First-principles data

Within optB88-vdW//r2SCAN+rVV10, the reaction HfCp(NMe2)3 → Hf(C5H5)(NMe2)2* + NMe2* (HfCp(NMe2)3 = (cyclopentadienyl)tris(dimethylamido)hafnium) at a full inhibitor layer of ethanol (bound by EtOH → C2H5O* + ½ H2; 5.7 per nm²), less one molecule per cell, on clean Ru(0001) (in-plane cell area 1.57 nm²) (remark: not checked against measurements; an unconfirmed saddle; the inhibitors move aside, over an unknown barrier) is found to have an apparent activation energy relative to the separated reactants of 0.64 eV, an energy barrier with respect to the adsorbed state of 1.50 eV and a ΔE‡ shift of the TS level by the inhibitor (inhibited − uninhibited, best site on each) of 2.35 eV.
the gas-phase reaction IrF4 → IrF3 + F was studied in r2SCAN-D4//PBE0-D3(BJ) (remark: not checked against measurements), where its bond dissociation enthalpy (BDE) at 298 K equals 422.4 kJ/mol.
The band of the antisymmetric B-H stretch of BH2 bonded to two Ge (one mode per cell) at the reacting site after the step BH3(g) + H* → BH2* + H2(g) (at a surface Ge atom next to Ge) on Si(001)(2×1)-H (2.4 nm² per periodic cell) was studied in PBEsol (remark: not checked against measurements; the product may have lower forms), where its IR intensity per cell with the field normal to the surface equals 0.0 km/mol.
An O atom (bonded to 3 Si at 1.75 to 1.92 Å; 2.6 Å from the defect's centre; 1.6 Å into the Si from the interface) at interstitial H (charge +1; 0.4 Å into the amorphous SiO2 from the interface) in a stack of SiO2 on Si(001) under 1.5% biaxial tension was studied in PBEsol ΔSCF on HSE06 geometries (remark: atoms' shifts narrowly missed their lab check; one small model of the interface; includes a wider rearrangement of the stack; a final state kept from drawing electrons into an empty level; includes this model's interface dipole), where its EB − ⟨EB⟩ for O 1s (average taken inside the amorphous SiO₂ without the defect) equals 0.25 eV, its O 1s ΔBE (initial-state part, ref. mean BE inside a-SiO₂ without the defect) equals 2.15 eV and its final-state contribution to the O 1s core-level shift relative to the mean line inside defect-free amorphous SiO₂ equals -1.90 eV.
Within ωB97M-V/SMD//B3LYP-D4 with 12 explicit outer waters plus a DLPNO-CCSD(T) correction found without them, the aqueous equilibrium [VOF(OH)(H2O)3]⁺ ⇌ [VOF(OH)2] + 2 H2O + H⁺ (remark: the same calculation in ωB97M-V/SMD missed its lab check; the method's mean absolute error on like measurements is 1.9 log units; a large T1 diagnostic; a species often fell apart among outer waters) is found to have a pKa (25 °C) of 1.9.
Within r2SCAN+rVV10, the reaction O-H* + O-Hf(NEtMe)3* → (O)2Hf(NEtMe)2* + HNEtMe (later ligand exchange; following O-H* + Hf(NEtMe)4 → O-Hf(NEtMe)3* + HNEtMe; the grafted Hf is bonded to two O of the surface) on hydroxylated monoclinic ZrO2(-111), with 4.5 bridging OH per nm² (1.33 nm² cell) (remark: not checked against measurements; other bonds change too) is found to have a reaction energy with products at infinite separation of 1.48 eV and a desorption energy of the gaseous product of 0.61 eV.
Within HISS + one-dimensional multiphonon theory with HSE06 coupling, a substitutional osmium impurity at the aluminum site in α-aluminium oxide (spin magnetic moments of 2 and 3 μB in charge states +3 and +2, respectively) (remark: the repulsion is overstated; such values missed their lab check badly, and real capture can be far faster) is found to have a direct non-radiative multiphonon capture cross-section for holes at 300 K, defect initially in charge state +2 of 2.1e-22 cm².
The reaction N-H* + SiH2Cl2 → N-SiHCl2* + H2 (first ligand exchange) on β-Si3N4(0001) with 6.0 NH2 and 6.0 NH per nm² (1.50 nm² cell) was studied in transition-state theory on rev-vdW-DF2//r2SCAN+rVV10 (remark: r2SCAN+rVV10 missed its lab check on barriers; other bonds change too), where its decadic logarithm of the rate of passage over the barrier (s⁻¹ per empty site) starting from gas at 1 Torr and 100 °C equals -7.8, its decadic logarithm of the rate of passage over the barrier (s⁻¹ per empty site) starting from gas at 1 Torr and 200 °C equals -6.1, its decadic logarithm of the rate of passage over the barrier (s⁻¹ per empty site) starting from gas at 1 Torr and 300 °C equals -5.0, its decadic logarithm of the rate of passage over the barrier (s⁻¹ per empty site) starting from gas at 1 Torr and 400 °C equals -4.1, its lg(k/s⁻¹) for passage over the barrier from the adsorbed state at 100 °C equals -2.1 and its lg(k/s⁻¹) for passage over the barrier from the adsorbed state at 200 °C equals 0.8.
HfCl4 adsorbed on GaAs(110), with one OH on each top Ga and one H on each top As (coverage 0.74 per nm², reacted: split into HfCl3 (on O) and Cl (on Ga), 1 Hf-Cl bond opened) was studied in RPBE-D3//r2SCAN+rVV10 (remark: not checked against measurements; the surface is metastable, as it has a lower form; other products may be lower), where its E_ads for reactive adsorption from the gas phase (negative if exothermic) equals -1.77 eV.
the GeFCl₂⁻ + Cl dissociation channel of isolated GeFCl₃⁻ was studied in ωB97M-V//ωB97X-D3(BJ) (remark: not checked against measurements), where its reaction energy for dissociation at 0 K equals 1.89 eV.
gaseous BCl3(PH3) (name: trichloro(phosphine)boron) was studied in ωB97X-D3(BJ), where its Hirshfeld charge of the boron atom equals 0.01 e, its Hirshfeld (stockholder) charge of each Cl atom equals -0.14 e and its phosphine ligand charge (Hirshfeld) equals 0.42 e.
Within LAK on r2SCAN geometries, a Ga atom (bonded to 4 O; 3.26 Å from the defect) at an O vacancy holding two H (charge 0; as two H on metals; the missing O was bonded to 2 In and 1 Zn; nearest metals In at 2.0 Å, In at 2.4 Å, Zn at 3.2 Å, Ga at 3.3 Å and Ga at 3.6 Å) in glassy InGaZnO₄ (remark: such values missed their lab check; a learned potential made the glass) is found to have a C_Q(⁷¹Ga) of 25.1 MHz.
Within RPBE//rev-vdW-DF2, MoO(HCl)(NH2)Cl2 adsorbed on Mo/N-terminated β-Mo2N(001) (remark: the same calculation in rev-vdW-DF2 missed its lab check) is found to have an energy of formation from Mo(s), HCl(g), NH₃(g), H₂O(g) and H₂(g) of -3.97 eV.
HfCl4 adsorbed on a full inhibitor layer of 3-hexyne (bound by hexyne + H* → C6H11*; 2.5 per nm²), less one molecule per cell, on amorphous HfO₂ film surface with an areal OH density of 6.7/nm² (in-plane cell area 1.19 nm²) was studied in ωB97M-V//r2SCAN+rVV10 (remark: not checked against measurements; one patch of a glass that a learned potential made), where its molecular adsorption energy (negative if bound) equals -2.07 eV.
Within r2SCAN+rVV10, the etch step (*O)3SiF + CHF3(g) → (*O)2SiF2 + *OCHF2 (CHF3 breaking the Si-O back bond) on a-SiO₂ with 4.1 surface OH sites per nm² (Si center, neighbors before reaction F (1.58 Å), O (1.60 Å), O (1.61 Å) and O (1.63 Å), scission of the 1.63 Å bond, 1.45 nm² cell) (remark: one patch of a glass that a learned potential made; one site of one small amorphous model; the reference surface relaxed to a lower form; the surface is metastable, as it has a lower form; charges from the smooth valence density) is found to have a q_Bader summed over the atoms from the gas (adsorbed product state) of -0.25 e.
WH₂Cl⁻(g) → WH₂(g) + Cl⁻(g) was studied in ωB97M-V//ωB97X-D3(BJ) (remark: not checked against measurements), where its reaction energy for dissociation at 0 K equals 2.45 eV.
Within PBEsol on r2SCAN geometries, gold diffusion by exchange with a vacancy in scandium trialuminide [#221] (at an Al lattice site with a paired Al vacancy, rich limits bounded by the pure elements or by spontaneously forming vacancies, no competing compounds included) (remark: the same calculation in r2SCAN missed its lab check; diffusion in real samples may be far faster) is found to have an activation energy of diffusion with equilibrium vacancies, Al-rich of 2.82 eV and an activation energy of diffusion with equilibrium vacancies, Sc-rich of 2.19 eV.
Within ωB97X-D3(BJ), gaseous GaCl2(Me-amd)⁺ (doublet, cation of: dichloro(N,N'-dimethylacetamidinato)gallium) is found to have a Hirshfeld charge of the gallium atom of 0.53 e, a Hirshfeld (stockholder) charge of each Cl atom of -0.15 e, a Hirshfeld charge on the N,N'-dimethylacetamidinato ligand of 0.78 e, a Hirshfeld spin population on the Ga atom of 0.01, a Hirshfeld ρs per Cl atom of 0.00 and a Hirshfeld spin population on the N,N'-dimethylacetamidinato ligand of 0.98.
Within RPBE + transition-state theory with an assumed prefactor, Re2Al [I4/mmm] (0.2 at.% excess Re) (remark: the same calculation in r2SCAN missed its lab check on diffusion in compounds; the path's top is no true saddle, so the barrier is a little low; a lower path may exist) is found to have an Arrhenius activation energy of the basal-plane mass-transport diffusion coefficient of Re (not the tracer coefficient) at 300 °C of 4.78 eV, a log10[D_Re (cm² s⁻¹)] for net mass transport, not tracer diffusion, at 100 °C, ⊥ c of -64.1, a log10[D_Re (cm² s⁻¹)] for net mass transport, not tracer diffusion, at 300 °C, ⊥ c of -41.6 and a log10[D_Re (cm² s⁻¹)] for net mass transport, not tracer diffusion, at 400 °C, ⊥ c of -35.3.
gaseous Co(EtCp)2 (name: bis(ethylcyclopentadienyl)cobalt) was studied in binary-encounter-Bethe (BEB) theory on Hartree-Fock orbitals with an ωB97M-V threshold (remark: not checked against measurements; its ionization threshold is unsure; Hartree-Fock's electronic state may differ from DFT's), where its total cross section for ionization by electron impact at 8 eV equals 0.430 Å², its total cross section for ionization by electron impact at 10 eV equals 1.39 Å², its total cross section for ionization by electron impact at 12 eV equals 2.79 Å², its total cross section for ionization by electron impact at 15 eV equals 5.38 Å², its total cross section for ionization by electron impact at 20 eV equals 11.7 Å² and its total cross section for ionization by electron impact at 30 eV equals 21.7 Å².
Within ωB97X-D3(BJ), gaseous SiCpF⁻ (doublet, rearranged, anion of: (cyclopentadienyl)fluorosilicon) (remark: the ion is at best metastable) is found to have a vibrational zero-point energy of 2.303 eV.
Ca on Si's site in zinc-blende GeSi [F-43m] (ordered model, charge -2, Ca relaxed off the site, no free-carrier scattering, 1e20 defects/cm³) was studied in PBEsol (partly with r2SCAN force constants) + T-matrix and Boltzmann transport (remark: the same calculation in r2SCAN missed its lab check on dopants that give free carriers; from a small supercell, whose images affect the defect strongly; the real, disordered material conducts heat much less well; rough, as an atom is too loosely held to be harmonic), where its average phonon-defect scattering rate at 0.5 THz equals 0.11 ns⁻¹, its average phonon-defect scattering rate at 1 THz equals 2.6 ns⁻¹, its average phonon-defect scattering rate at 1.5 THz equals 220 ns⁻¹, its average phonon-defect scattering rate at 2 THz equals 140 ns⁻¹, its average phonon-defect scattering rate at 3 THz equals 110 ns⁻¹ and its average phonon-defect scattering rate at 4 THz equals 97 ns⁻¹.
Within HSE06 ΔSCF, an O atom (bonded to 3 Al at 1.79 to 2.09 Å and 1 Zn at 2.10 Å; 0.7 Å into the amorphous Al2O3 from the interface) in a stack of amorphous Al₂O₃ layer on the ZnO(112̄0) substrate (remark: atoms' shifts narrowly missed their lab check; one small model of the interface; includes this model's interface dipole) is found to have an O 1s XPS peak shift toward higher binding energy from the average position inside the ZnO of 0.88 eV.
Within r2SCAN+rVV10, wurtzite Al₀.₆₇Sc₀.₃₃N alloyed with In at 12.5% of the cation sites (fully relaxed, one Al₂₆Sc₁₆In₆N₄₈ SQS, uniform switching through the layered hexagonal (P6_3/mmc) structure) is found to have a mean anion travel with respect to the cation sublattice of 1.088 Å and an effective charge of an anion over its travel of -3.02 e.
the elementary step COOH* + * → CO* + OH* on Ir(111) was studied in optB88-vdW//rev-vdW-DF2 (remark: not checked against measurements), where its ΔE of reaction with adsorbates at infinite separation equals -0.30 eV.
A Ga atom (bonded to 5 O; to 4 O without the defect; 2.59 Å from the defect) at interstitial H (charge -1; as a hydroxyl; nearest metals Ga at 2.3 Å, In at 2.4 Å, Ga at 2.6 Å, Zn at 2.6 Å and In at 2.6 Å) in amorphous phase of In-Ga-Zn-O with 1:2:1 cation stoichiometry was studied in r2SCAN (remark: such values missed their lab check; a learned potential made the glass; metals trap two of the electrons, and in HSE06 such forms are almost never as stable as charge +1; includes a lasting rearrangement of the glass), where its C_Q(⁷¹Ga) equals 11.6 MHz and its ηQ equals 0.22.
W interstitial in a-Ti₃₇Al₂₇C₃₆ (initial guess: largest voids, structure relaxed, mean across sites) was studied in PBEsol on r2SCAN geometries (remark: not checked against measurements; a learned potential made the glass), where its solution energy with bulk tungsten as the reference state equals 0.66 eV.
the elementary step Mo(CH₃)Cl₂* + * → Mo(CH₃)Cl* + Cl* on Mo(110) was studied in RPBE//rev-vdW-DF2 (remark: the top lies below the separated reactants or products), where its activation energy (Ea) relative to the adsorbed reactant state equals -0.03 eV.
wurtzite AlN with 12.5% Be and 12.5% Zr on the cation sublattice (zero external stress, random alloy modelled by one Al₃₆Be₆Zr₆N₄₈ SQS) was studied in r2SCAN+rVV10 (remark: this method missed its lab check), where its high-frequency dielectric constant perpendicular to the c axis equals 4.84 and its ε∞ (E ∥ c) equals 5.05.
Within PBEsol, silicon replacing copper at the pure edge (1/2)⟨110⟩ dislocation in copper [#225] (b = 1/2⟨110⟩, ξ ∥ ⟨112⟩, (111) glide plane, defect repeated periodically every 8.7 Å along the line) (remark: the same calculation in r2SCAN missed its lab check) is found to have a segregation energy to the dislocation, sign chosen so that positive means attraction of 0.13 eV.
Within rev-vdW-DF2, gaseous Ta2(OiPr)8(OMe)2 in the saturated vapor over solid Ta2(OiPr)8(OMe)2 (P1̄ molecular crystal with 1 formula unit in the primitive unit cell) (remark: this method missed its lab check on differences between like compounds; melting and decomposition are ignored; this method overstates metal-organics' vapor pressures, on average over tenfold; a very soft mode may overstate the entropy and pressure; this functional's sublimation energies depend on the pseudopotentials) is found to have a mol. frac. at temp. where VP is 1 Torr of 0.0098.
A suspended (100)-oriented film, 0.64 nm in thickness, of titanium mononitride [#225] (thickness: 3 atomic layers, top-side adsorbate: ordered H at 5.6 atoms/nm², temperature: 300 K, transport direction: [001]) was studied in RPBE on rescaled r2SCAN geometries (remark: not checked against measurements), where its ballistic-limit G/W equals 7.02 G₀/nm, its G_ballistic/A equals 0.848 ×10¹⁵ S/m², its bulk-normalized ballistic conductance per area equals 0.772, its conductivity relative to bulk at the same constant relaxation time equals 0.673 and its ballistic conductance ratio G/G_clean (same crystallographic direction) equals 0.804.